Simulation summary

a free-standing HfO2 slab (parent phase: tetragonal P42/nmc, orientation: (110), cation layers: 8) (orientation given for a 3.6 × 3.6 × 5.2 Å bulk cell, uncapped film at its equilibrium in-plane lattice constants, areas referred to the as-cut film) was studied in r2SCAN+rVV10 (remark: this method missed its lab check), where its interlayer relaxation between cation layers 1 and 2 relative to the bulk (numbered from the surface, averaged over both faces) equals 4.1 %, its interlayer relaxation between cation layers 2 and 3 relative to the bulk (numbered from the surface, averaged over both faces) equals 1.9 %, its interlayer relaxation between cation layers 3 and 4 relative to the bulk (numbered from the surface, averaged over both faces) equals 1.1 % and its interlayer relaxation between cation layers 4 and 5 relative to the bulk (numbered from the surface, averaged over both faces) equals 0.8 %. a free-standing (101) film of 6 cation layers cut from tetragonal (P42/nmc) Hf0.5Zr0.5O2 (indexed on a 3.6 × 3.6 × 5.2 Å cell, Hf and Zr in alternate planes, with 2 H2O taken up on each face per 45 Å² cell) was studied in r2SCAN+rVV10 (remark: not checked against measurements; sensitive to the arrangement of H), where its Δd_1,2/d_bulk (cation layers counted from the higher-vacuum-level face) equals 2.7 %, its Δd_2,3/d_bulk (cation layers counted from the higher-vacuum-level face) equals 0.8 %, its Δd_3,4/d_bulk (cation layers counted from the higher-vacuum-level face) equals 0.5 %, its Δd_4,5/d_bulk (cation layers counted from the higher-vacuum-level face) equals 0.7 % and its Δd_5,6/d_bulk (cation layers counted from the higher-vacuum-level face) equals 2.9 %. a nonpolar o-phase (Pbcn) ZrO2 (111) film with 3 layers of metal ions and vacuum on both sides (indices based on a 5.0 × 5.6 × 5.2 Å unit cell, bare surfaces) was studied in r2SCAN+rVV10 (remark: this method missed its lab check; the Pbcn crystal isn't quite a minimum; the film left that phase as it relaxed, and what it became depends on the search), where its interlayer relaxation between cation layers 1 and 2 relative to the bulk (numbered from the surface, averaged over both faces) equals -5.7 %.